Simulation summary

the gas-phase dissociation MnI2 → MnI + I by r2SCAN-D4//ωB97X-D3(BJ) (remark: not checked against measurements) -> BDE(0 K) 3.24 eV
amorphous organosilicate dielectric (SiCOH) averaging 0.33 methyl groups per silicon atom (simulated as Si₃₀C₁₀O₅₅H₃₀), reaction Si-O + H2O → Si-OH + H-O of one molecule with one Si-O bond, at the bond with the lowest transition state found by r2SCAN on r2SCAN+rVV10 geometries (remark: barely checked against measurements; the glass is a bond-switching model; probably about 0.2 eV too low, to judge by coupled cluster on molecules) -> activation energy relative to the molecule's lowest-energy state next to the bond 0.97 eV
bixbyite In₂O₃ (Ia3̄), beryllium atom occupying an indium lattice site, on the In site with 6 O neighbours at a mean 2.19 Å, net spin 2 μB at charge +1 and 1 μB at charge 0 by DFT (r2SCAN) (remark: the same atoms are lower as another defect; such values missed their lab check) -> effective phonon frequency ħΩ for charge state +1 in the +1/0 configuration coordinate diagram 25 meV, reorganization energy in charge state 0, from the optimized geometry of charge state +1 0.65 eV, Huang–Rhys factor on the q = 0 potential energy surface, starting from the q = +1 structure 17, effective phonon frequency ħΩ for charge state 0 in the +1/0 configuration coordinate diagram 32 meV, emission linewidth at 0 K for electron capture by the +1 charge state 0.35 eV
H at an interstitial site in amorphous Ga-Zn oxide (Ga:Zn = 2:1 at. ratio), 168-atom sample no. 7 by HSE06 (relaxed in HSE06) + transition-state theory with r2SCAN prefactors (remark: a learned potential made the glass; the activation energy is too high, to judge by measurements) -> activation energy E_a for diffusion of the defect with charge +1 between 100 and 400 °C 1.14 eV, log10 D_0 (cm²/s), q = +1, 100–400 °C -1.7
bare tungsten(110), reaction HfCl4 → HfCl3* + Cl* at a full inhibitor layer of butanoic acid (bound by nPrCOOH → C4H7O* + O* + ½ H2; 4.0 per nm²), 1.48 nm² cell by optB88-vdW//r2SCAN+rVV10 (remark: not checked against measurements; the inhibitors move aside, over an unknown barrier) -> adsorbed-product state energy with respect to the isolated reactants -0.91 eV
reaction Ru(C6H6)(chd)* → Ru(cyclo[CCHCHCHCHCH])(chd)* + H* on Ru(10-11), chd: 1,3-cyclohexadiene by RPBE//rev-vdW-DF2 -> forward barrier E_a,fwd, referenced to the adsorbed reactant 0.90 eV, transition-state level on the energy profile, with the gas-phase reactant as zero 0.76 eV
Ti₅Si₃ (P6₃/mcm), titanium vacancy by RPBE + transition-state theory with r2SCAN vibrations (remark: the same calculation in r2SCAN missed its lab check on diffusion in compounds) -> log10 D_defect (cm²/s) at 300 °C, in-plane (⊥ c) -26.0
amorphous InGaZnO₄, Zn atom (bonded to 4 O; 3.85 Å from the defect) at interstitial H (charge +1; as a hydroxyl; nearest metals Zn at 2.3 Å, Ga at 2.5 Å, Zn at 2.6 Å, Ga at 2.7 Å and Zn at 3.4 Å) by DFT (r2SCAN) (remark: such values missed their lab check; a learned potential made the glass) -> ⁶⁷Zn NMR quadrupolar coupling parameter C_Q 17.1 MHz, quadrupolar asymmetry 0.22
surface reaction COOH_ads → CO₂_ads + H_ads on NiAl(110), Al/Ni termination by harmonic transition-state theory on rev-vdW-DF2 (remark: this method missed its lab check on barriers) -> log₁₀ of the forward rate constant k_f (s⁻¹) at 200 °C 4.5, log₁₀ of the forward rate constant k_f (s⁻¹) at 300 °C 5.9, log₁₀ of the forward rate constant k_f (s⁻¹) at 400 °C 6.9, log₁₀(k_−1/s⁻¹), reverse step, per site with θ = 1 for each reacting adsorbate, T = 300 °C 1.5
gas-phase ion-pair formation e⁻ + ZrEtCl2 → ZrCl2⁻ + C2H5⁺ + e⁻ by r2SCAN-D4//ωB97X-D3(BJ) (remark: not checked against measurements) -> E_th (thermochemical, 0 K) 9.81 eV
non-crystalline Al₂O₃ carrying 7.2 OH per nm² of surface, B atom (bonded to 3 Cl, and to O of the surface) of intact adsorbed BCl3, coverage 0.90 per nm² by HSE06 ΔSCF on r2SCAN+rVV10 geometries (remark: not checked against measurements; one small patch, and a learned potential made the glass; the surface is metastable, as it has a lower form; a bond of the surface opens) -> B 1s CLS relative to B coordinated to 3 Cl in an isolated BCl₃ molecule -1.98 eV
F adsorbed on clean Si(100)-p(2×2) with tilted dimers, 6.8 atoms/nm², removal of one surface atom as SiF(g), 1.18 nm² cell by HSE06//r2SCAN+rVV10 (remark: not checked against measurements; an upper bound) -> removal energy at the easiest site found, with any ligands taken from the surface 5.99 eV